First-principles data

| crystal | space group | theory | atomic volume [A^3/atom] |
|---|---|---|---|
| SrRh2P2 | P3221 | r²SCAN | 18.5 |